Computed values

We ran r²SCAN+rVV10 on rescaled rev-vdW-DF2 geometries on inward hopping of B at the Mo (100) facet (1.3 × 10¹⁴ B atoms/cm², migration from the most favorable site no deeper than 2.15 Å to the most favorable one 2.15–4.3 Å deep) (remark: not checked against measurements; a host atom moved far off its site; metastable, as a structure with a displaced host atom lies lower; not the effective barrier, as the route passes a lower minimum that would trap the atom) and found that its energy of the saddle point relative to the starting site, without zero-point energy is 2.61 eV.